DFT results

PtPdSe4O10 [P-1] was studied in HSE06@PBE, where its calculated band gap equals 2.21 eV. Within r2SCAN+D3(BJ), SnCd2MgO4 [Amm2] (uniaxially strained by -2% along [010]) is found to have a calculated band gap of 0.78 eV. Experimentally, Al2Cu (Al2Cu type, I4/mcm) has a band gap of 0 eV (a metal, no gap). Al2Cu [Cmcm] was studied in DFT-LDA, where its calculated band gap equals 0.00 eV. As measured, unstrained SnO (P4/nmm) has a band gap of 0.7 eV (indirect, approximate). SnO [Pmn2_1] (+1.2% equibiaxial strain in (010)) was studied in HSE06@PBE, where its calculated band gap equals 2.19 eV. AlTiBi2O6 [Fm-3m] was studied in GGA-PBEsol, where its calculated band gap equals 0.00 eV. Within WC, ordered AlSb0.5As0.5 [R3m] (-2.4% equibiaxial strain in (0001)) is found to have a calculated band gap of 0.38 eV. Within GW (G₀W₀@PBE), Na3OCl [Pm-3m] is found to have a calculated band gap of 3.67 eV. GaScO3 [Pnma] was studied in r²SCAN, where its calculated band gap equals 5.11 eV. Sn3PbBa2O9 [P4/mmm] (uniaxially strained by +3% along [100]) was studied in HSE06@PBE, where its calculated band gap equals 2.46 eV. Al6PAs5 [P3m1] was studied in HSE, where its calculated band gap equals 2.08 eV. IrCu5 [R-3m] was studied in r2SCAN+rVV10, where its calculated band gap equals 0.00 eV. Zn2Mg2S3Se [P1] (Cm-ordered, unlike-pair fraction 50%) was studied in B3LYP, where its calculated band gap equals 3.62 eV.